First-principles data

Task: estimate the PET-OMAD-S (machine-learned potential) result for ReO3-type tungstic oxide (-3% biaxial strain in the (110) plane).
Answer: E(ε) − E(0) 35.86 meV/atom and direction-averaged in-plane stress σip (positive for tension) -14.55 GPa

Q: What does GGA-PBE give for cubic KOs2S6 (Fd-3m)?
A: The density of states within about 0.4 eV of the Fermi energy is 0.915 states/eV per atom.

Task: estimate the LDA result for SrMg2Bi2 (P-3m1) (+1.2% uniaxial strain along [11-20]).
Answer: E(ε) − E(0) 0.851 meV/atom and uniaxial stress (tension positive) 0.744 GPa

Q: What does GGA-PBEsol give for hexagonal ScMg2Se3F (P-6m2) (+1.5% biaxial strain in the (0001) plane)?
A: The strain component in the direction normal to (0001) is -0.899 %.

Task: estimate the r²SCAN result for wurtzite aluminium phosphide (P63mc) (-1.2% biaxial strain in the (11-20) plane).
Answer: cell parameter a 3.835 angstrom, c 6.272 angstrom, density ρ 2.386 g cm⁻³, average distance from each atom to its closest neighbor 2.351 angstrom, shortest P–X distance (X in the first shell) 2.351 angstrom and distance from phosphorus to the furthest atom in its first coordination sphere 2.360 angstrom
In the lab, unstrained AlP (F-43m) shows a density of 2.42 g/cm³.

Q: What does GGA-PBE give for monoclinic silicon carbide (Pm)?
A: The density of states within about 0.2 eV of the Fermi energy is 0.201 states/eV per atom.

Task: estimate the PW91 result for HfFe6Si6 (P6/mmm) (remark: not the ground state).
Answer: density of states within about 0.4 eV of the Fermi energy 0.817 states/eV per atom, near-EF spin polarization -37.65 % and largest local spin magnetic moment μ_spin 1.317 Bohr magnetons

Q: What does GGA-PBE give for HgInGaTe4 (I-4) (+0.75% biaxial strain in the (001) plane)?
A: The V/N is 36.1 A^3/atom.

Task: estimate the LDA result for tetragonal AgCuAl6 (P4/mmm) (-0.8% biaxial strain in the (001) plane).
Answer: cell parameter a 5.519 angstrom, c 3.969 angstrom, density ρ 4.578 g cm⁻³, average distance from each atom to its closest neighbor 2.719 angstrom, shortest Cu–X distance (X in the first shell) 2.745 angstrom and distance from copper to the furthest atom in its first coordination sphere 2.759 angstrom

Task: estimate the GGA-PBE result for orthorhombic Nd3Co3Ga (Cmcm).
Answer: cell parameter a 4.237 angstrom, cell parameter along the b axis 10.26 angstrom and c 13.17 angstrom

Q: What does r²SCAN give for tetragonal Sr2MgPb2O7 (P-421m)?
A: The effective mass of electrons is 0.42 m_e.

Task: estimate the GGA-PBE result for rhombohedral RuCoNi2Al4 (R-3m) (-0.8% biaxial strain in the (0001) plane).
Answer: V/N 12.3 A^3/atom

Task: estimate the GFN1-xTB (tight binding) result for hexagonal metallic rhodium (P63/mmc) (remark: without LO-TO splitting).
Answer: ω_max(Γ) 191 1/cm

Q: What does PET-OMAD-S+D3(BJ) (machine-learned potential) give for 1T-hafnium diselenide?
A: The V/N is 22.5 A^3/atom.

Task: estimate the PET-MAD-S 1.6 (machine-learned potential) result for rhombohedral Cs2Ga2Br3F3 (R3m).
Answer: V/N 27.9 A^3/atom

Q: What does PBE+D3(BJ) give for W2Mo2S7Se (Cm) (-1.2% biaxial strain in the (100) plane)?
A: The V/N is 17.3 A^3/atom.